Compound  Case  Theory  Remark  Core-level Ta 4f7/2 binding energy (from the Fermi level, calibrated to one measured line) [eV]  Core-level Ta 4f7/2 binding-energy shift (relative to the substrate's own line) [eV]
pristine Ta(110)  surface Ta atom (bonded to 10 Ta, and to N of the adsorbate; 0.4 Å above the adsorbate-free surface's top heavy atom) beside intact adsorbed SiMe3(NHSiMe3), surface coverage 0.81 nm⁻²  PBEsol ΔSCF on r2SCAN+rVV10 geometries  its lab check passed, but had no case like this  22.38  0.82